compound, symmetry, theory, heat of formation [eV per atom]
orthorhombic Na5BiTe4, Immm, r2SCAN+rVV10, -0.84
orthorhombic BaCuGa2Si, Imm2, r2SCAN, -0.35
monoclinic VCrAs4, Cm, r2SCAN, -0.25
Rb2LiErCl6, Fm-3m, r2SCAN+rVV10, -2.49